Calculated properties

compound & system & functional & remark & 0 K thermochemical limit for the reaction [eV] \\
\hline
the gas-phase dissociative ionization e⁻ + TiCl2(NEtMe) → TiCl(NEtMe) + Cl⁺ + 2 e⁻ & - & CCSD(T)//ωB97X-D3(BJ) & not checked against measurements & 17.90 \\
the gas-phase dissociative ionization e⁻ + Si2Br6 → SiBr3SiBr2 + Br⁺ + 2 e⁻ & parent molecule: hexabromodisilane & CCSD(T)//ωB97X-D3(BJ) & not checked against measurements & 15.44 \\
gas-phase dissociative electron attachment e⁻ + AsPhCl2 → AsPhCl + Cl⁻ & - & CCSD(T)//ωB97X-D3(BJ) & not checked against measurements & -0.36 \\
gas-phase dissociative ionization e⁻ + YPhCl2 → YCl2 + Ph⁺ + 2 e⁻ & - & PBE0-D3(BJ)//ωB97X-D3(BJ) & not checked against measurements & 11.57 \\
the gas-phase dissociative ionization e⁻ + TaCl4(NH2) → TaCl4 + NH2⁺ + 2 e⁻ & - & CCSD(T)//ωB97X-D3(BJ) & not checked against measurements & 14.80 \\
isopropyl-cation channel of electron-impact ionization of gaseous Y(iPr)Cl2, e⁻ + Y(iPr)Cl2 → YCl2 + (CH3)2CH⁺ + 2 e⁻ & - & ωB97M-V//ωB97X-D3(BJ) & not checked against measurements & 9.90 \\
gas-phase dissociative ionization e⁻ + Si(CH2SiMe3)Cl3 → Si(CH2SiMe3)Cl2⁺ + Cl + 2 e⁻ & - & CCSD(T)//ωB97X-D3(BJ) & not checked against measurements & 11.50 \\
the gas-phase dissociative ionization e⁻ + Hf(NMe2)3(OSiH3) → Hf(NMe2)2(OSiH3)⁺ + NMe2 + 2 e⁻ & - & r2SCAN-D4//ωB97X-D3(BJ) & not checked against measurements & 9.54 \\